First-principles data

Formula  Symmetry  Case  Method  Remark  Result
TlHBr₂  I4/mcm  +3% shear strain between [110] and [001]  HSE  -  effective mass of electrons 0.32 m₀
Sr₂TaNO₃  Immm  -  GLLB-SC  doubtful  hole conductivity effective mass (directional harmonic mean) 0.425 m₀
Ba2GaFe3O8  P3  -  HISS  not the ground state  highest spin magnetic moment among all atomic sites 4.023 Bohr magnetons
Ba₃Sc₂Bi₄  C2/m  +0.75% biaxial strain in the (100) plane  evGW0@r2SCAN  doubtful: the step to a band edge, which was taken from another method's bands, may not hold here  calculated min. direct gap 1.339 eV
V₄RhPt  F4̄3m  -  r²SCAN  -  cell volume per atom 13.4 Å³/atom
BaScCoO₆  P312  -  PBEsol+SOC  -  mean density of states in a window of roughly ±0.2 eV centred on E_F 0.625 states/eV per atom; highest spin magnetic moment among all atomic sites 1.469 Bohr magnetons; maximum absolute local orbital moment 0.030 Bohr magnetons
Li₂ThBi₂  P3̄m1  at 1 GPa  HSE12+SOC  -  cell volume per atom 27.4 Å³/atom
In₄SnSe₄  Pa3̄  -  HSEsol  -  effective mass of electrons 0.13 m₀